Simulation summary

With r2SCAN, we obtain for Ba3Sc2ZrS9 in P-3m1 a mass density of 3.876 g/cm^3, an average nearest-neighbor distance of 2.706 Å, a unit-cell edge length a of 7.084 Å, a c lattice constant of 8.692 Å and an average distance from S to its 2 nearest neighbors of 2.506 Å. Calculations on cubic Hf₃NV in Pm3̄m with r2SCAN yield a mass density of 11.77 g/cm^3, an average nearest-neighbor distance of 2.378 Å, a unit-cell edge length a of 4.392 Å and an average of the 12 shortest interatomic distances from the V site of 3.105 Å. Calculations on InAl3Ga2N6 in Cm with r2SCAN yield a mass density of 5.062 g/cm^3, an average nearest-neighbor distance of 1.917 Å, a unit-cell edge length a of 5.550 Å, a lattice constant b of 9.600 Å, a c lattice constant of 5.163 Å and a β (conventional cell) of 90.05 deg. Calculations on LuWN3 in P21/m with r2SCAN yield a mass density of 8.988 g/cm^3, an average nearest-neighbor distance of 1.959 Å, a unit-cell edge length a of 5.653 Å, a lattice constant b of 3.472 Å, a c lattice constant of 7.752 Å and a β (conventional cell) of 103.3 deg. With r2SCAN, we obtain for monoclinic Ga₂GeLa₄Si₅ in C2 a mass density of 5.596 g/cm^3, an average nearest-neighbor distance of 2.628 Å, a unit-cell edge length a of 6.200 Å, a lattice constant b of 14.03 Å, a c lattice constant of 6.199 Å and a β (conventional cell) of 91.40 deg. Calculations on Ge8SSe6Te in Cmmm with r2SCAN yield a mass density of 5.624 g/cm^3, an average nearest-neighbor distance of 2.784 Å, a unit-cell edge length a of 7.969 Å, a lattice constant b of 22.58 Å, a c lattice constant of 3.987 Å and an average of the 6 shortest interatomic distances from the Ge site of 2.821 Å. Calculations on NaLuPoTe in P3m1 (3 + 3 superlattice) with r2SCAN yield a mass density of 6.970 g/cm^3, an average nearest-neighbor distance of 3.122 Å, a unit-cell edge length a of 4.400 Å, a c lattice constant of 22.79 Å, an average distance from Po to its 6 nearest neighbors of 3.201 Å and an average distance from Te to its 6 nearest neighbors of 3.147 Å. Calculations on tetragonal Hf₄Mn in I4/m with r2SCAN yield a mass density of 12.97 g/cm^3, an average nearest-neighbor distance of 2.716 Å, a unit-cell edge length a of 7.805 Å, a c lattice constant of 3.231 Å and an average of the 14 shortest interatomic distances from the Hf site of 3.179 Å. With r2SCAN, we obtain for monoclinic AlInSe₂ in C2/m a mass density of 4.240 g/cm^3, an average nearest-neighbor distance of 2.501 Å, a unit-cell edge length a of 11.15 Å, a lattice constant b of 6.003 Å, a c lattice constant of 7.025 Å and a β (conventional cell) of 93.06 deg. With r2SCAN, we obtain for Cu3Ni in Fm-3m a mass density of 9.249 g/cm^3, an average nearest-neighbor distance of 2.441 Å, a unit-cell edge length a of 5.636 Å and an average of the 8 shortest interatomic distances from the Ni site of 2.441 Å. Calculations on HfPbGe2O8 in Pmmm with r2SCAN yield a mass density of 8.101 g/cm^3, an average nearest-neighbor distance of 1.936 Å, a unit-cell edge length a of 3.084 Å, a lattice constant b of 6.551 Å, a c lattice constant of 6.685 Å and an average of the 6 shortest interatomic distances from the Pb site of 2.123 Å. With PBEsol, we obtain for tetragonal GdGe₂InPt in I4̄m2 a mass density of 10.29 g/cm^3, an average nearest-neighbor distance of 2.688 Å, a unit-cell edge length a of 4.074 Å, a c lattice constant of 11.91 Å and an average of the 8 shortest interatomic distances from the In site of 2.780 Å. With r2SCAN, we obtain for Zr6PdSi2 in P-62m a mass density of 6.557 g/cm^3, an average nearest-neighbor distance of 2.798 Å, a unit-cell edge length a of 7.588 Å, a c lattice constant of 3.605 Å and an average of the 6 shortest interatomic distances from the Pd site of 2.697 Å. With r2SCAN, we obtain for orthorhombic tin(IV) oxide (SnO₂) in Pnma a mass density of 7.182 g/cm^3, an average nearest-neighbor distance of 2.094 Å, a unit-cell edge length a of 7.804 Å, a lattice constant b of 3.329 Å, a c lattice constant of 5.365 Å and an average of the 7 shortest interatomic distances from the Sn site of 2.142 Å. In the lab, SnO2 (cassiterite, P42/mnm) shows a density of 6.99 g/cm³ (gem-quality mineral). Calculations on SrMn2P2 in Fmmm with PBEsol yield a mass density of 5.249 g/cm^3, an average nearest-neighbor distance of 2.421 Å and an average distance from Sr to its 16 nearest neighbors of 3.307 Å. Calculations on trigonal Ga₃Mg₃O₁₄Si₂Ta in P321 with r2SCAN yield a mass density of 4.869 g/cm^3, an average nearest-neighbor distance of 1.785 Å, a unit-cell edge length a of 7.795 Å, a c lattice constant of 4.817 Å and an average of the 4 shortest interatomic distances from the Mg site of 2.086 Å.